compound & space group & system & method & remark & result \\
\hline
BaCaO2 & Pnma & (010) surface, 3.7 Å film & r²SCAN+rVV10 & - & ionization energy 2.43 eV \\
Ru$_{2}$RhCoAl$_{4}$ & R3m, rhombohedral & - & PBEsol & - & density of states within about 0.2 eV of the Fermi level 0.501 states/eV per atom; shear modulus (Hill average) 120.3 GPa; Young's modulus (Hill average) 303.2 GPa; elastic constant C11 375.7 GPa; elastic constant C12 131.3 GPa; elastic constant C13 123.6 GPa \\
Fe$_{3}$Al$_{2}$B$_{2}$ & Cmmm, orthorhombic & (110)-oriented surface, 14.2 Å film & HISS & doubtful: it includes the strain energy of another functional's geometry & surface energy 2.01 J/m² \\
ordered TlTa$_{0.5}$Nb$_{0.5}$OBr$_{4}$ & P1, triclinic & - & MACE-MPA-0 (machine-learned potential) & doubtful: it includes the strain energy of another functional's geometry & formation energy -1.42 eV per atom \\
Pd$_{3}$NiSe$_{6}$ & R3, rhombohedral & sulfur-on-selenium substitution (site 1 of 2), 1 in 24 & HSE12s & doubtful & density of states within about 0.4 eV of the Fermi level 0.350 states/eV per atom \\
IrCo$_{5}$ & P-62m, hexagonal & (10-10)-oriented surface, 11.3 Å film & r²SCAN & - & density of states within about 0.2 eV of the Fermi level 0.796 states/eV per atom; spin polarisation near the Fermi level -63.73 %; largest spin moment on one atom 2.158 μB \\
Rb$_{2}$KRhCl$_{6}$ & P-3m1, trigonal & neutral rhodium self-interstitial, 30-atom cell & DSH & doubtful & calculated widest gap near the Fermi level 1.697 eV; calculated gap between filled and empty levels 1.353 eV \\
NbIrNiZn & I-4m2 & Co substituting for Ni, 1 in 8 & HSE03 & doubtful: the average over energy may be far from the value at the Fermi level itself, and can even change the other way & density of states within about 0.4 eV of the Fermi level 0.263 states/eV per atom \\